Calculated properties

When lithium incorporated on the aluminum sublattice in NiAs-type AlAs (P6$_3$/mmc) (1 of 18 replaced) is calculated with r2SCAN, the lattice parameter along the a axis is 3.762 Å, the lattice parameter c is 5.888 Å, the avg. dopant–NN distance (6 neighbors) is 2.639 Å and the relative change in volume per atom is -0.146 %.
We ran r2SCAN on zirconium incorporated on the tungsten sublattice (site 2 of 2) in HfW$_3$C$_4$ (P$\bar{1}$) (1 of 12 replaced) and found that its lattice parameter along the a axis is 3.139 Å, its unit-cell parameter b is 5.420 Å, its lattice parameter c is 5.485 Å, its avg. dopant–NN distance (6 neighbors) is 2.270 Å and its relative change in volume per atom is 1.446 %.
We ran r2SCAN on Zr substituting for Ta in Ta2O5 (Pmmn) (25% Zr) and found that its lattice parameter along the a axis is 3.874 Å, its unit-cell parameter b is 13.26 Å, its lattice parameter c is 3.890 Å, its avg. dopant–NN distance (6 neighbors) is 2.091 Å and its relative change in volume per atom is 3.369 %.
We ran PBEsol on Ni$_2$AuZn (P4/mmm) and found that its lattice parameter along the a axis is 3.753 Å and its lattice parameter c is 3.591 Å.
We ran r²SCAN+D3(BJ) on Hf$_2$SnS$_5$Se (P3m1) and found that its lattice parameter along the a axis is 3.653 Å and its lattice parameter c is 17.84 Å.
When lithium incorporated on the germanium sublattice in phenacite-type Ge$_3$N$_4$ (1 of 18 replaced) is calculated with r2SCAN, the lattice parameter along the a axis is 8.067 Å, the lattice parameter c is 3.084 Å, the avg. dopant–NN distance (4 neighbors) is 1.911 Å and the relative change in volume per atom is 1.014 %.
We ran r2SCAN on silicon incorporated on the carbon sublattice in Y$_6$In$_2$C (Fm$\bar{3}$m) (1 of 4 replaced) and found that its lattice parameter along the a axis is 9.910 Å, its avg. dopant–NN distance (6 neighbors) is 2.619 Å and its relative change in volume per atom is 3.089 %.
We ran r2SCAN on tungsten incorporated on the titanium sublattice in TiMo$_5$Pt$_2$ (P$\bar{4}$m2) (1 of 4 replaced) and found that its lattice parameter along the a axis is 4.988 Å, its lattice parameter c is 4.991 Å, its avg. dopant–NN distance (14 neighbors) is 2.901 Å and its relative change in volume per atom is -0.074 %.